Formula & Symmetry & Case & Functional & Remark & Result \\
\hline
m-ZrO$_{2}$(-111) hydroxylated with 4.5 bridging OH nm⁻² & - & reaction AcOH → OAc* + H* (by O-H scission; AcOH = acetic acid), 1.33 nm² cell & r2SCAN+rVV10 & - & d_H-O (new bond, product state) 0.97 Å; d_O-Zr (new bond, product state) 2.27 Å \\
substitutional Ni at the Si site 0.6 Å below the Co/Si-terminated CoSi(100) surface & - & - & r2SCAN+rVV10 on rescaled rev-vdW-DF2 geometries & the same calculation in rev-vdW-DF2 missed its lab check on pure metals; the slab may have a lower magnetic state; the clean slab may be magnetic & substitutional defect formation energy E$_{f}$ (μ_Ni from ferromagnetic bulk Ni, μ_Si from bulk Si) 1.75 eV \\
melt-quenched amorphous InGaZnO$_{4}$ (quench rate 3 K/ps) & - & O atom (bonded to 2 In and 1 Zn; 3.92 Å from the defect) at an O vacancy holding one H (charge -1; as H on metal; the missing O was bonded to 2 In and 1 Zn; nearest metals Zn at 1.4 Å, Ga at 1.5 Å, In at 2.4 Å, Zn at 2.9 Å and Zn at 3.5 Å) & r2SCAN meta-GGA & not checked against measurements; a learned potential made the glass; metals trap two of the electrons, and in HSE06 such forms are almost never as stable as charge +1; without the cell's charged background, about 0.2 eV higher per unit of positive charge; with the core hole its sign may differ & initial-state O 1s core-level binding energy shift relative to the O average in the defect-free film -0.65 eV; initial-state contribution to the O 1s binding energy shift, referenced to the same atom with no defect present -0.01 eV \\
gas-phase dissociative electron attachment e⁻ + B(CH2tBu)Cl2 → B(CH2tBu)Cl + Cl⁻ & - & - & B2GP-PLYP-D3(BJ)//ωB97X-D3(BJ) & not checked against measurements & thermodynamic threshold (T = 0 K) 1.56 eV \\
pair of neutral Br and Nb atoms in vacuum & - & lowest electronic state found, relative to the separate atoms & scalar-relativistic MP2 & not checked against measurements & interaction energy at a separation of 1.5 Å 19.33 eV; interaction energy at a separation of 1.6 Å 11.11 eV; interaction energy at a separation of 2 Å -2.066 eV; interaction energy at a separation of 2.2 Å -3.695 eV \\
gaseous HNEt2 & - & name: diethylamine & ωB97M-V//ωB97X-D3(BJ) & - & vertical IP 8.69 eV; adiabatic ionization potential 7.95 eV \\
single Ag dopant replacing a host atom 4.5 Å under the Pd(111) surface & - & - & RPBE on rescaled rev-vdW-DF2 geometries & the same calculation in rev-vdW-DF2 missed its lab check on pure metals & ΔE$_{sub}$ (Ag from Ag(s), Pd to Pd(s)) -0.02 eV \\
CoGa$_{5}$Y & P4/mmm & r2SCAN structure & r2SCAN+SOC & - & average Fermi velocity 7.71 ×10⁵ m/s \\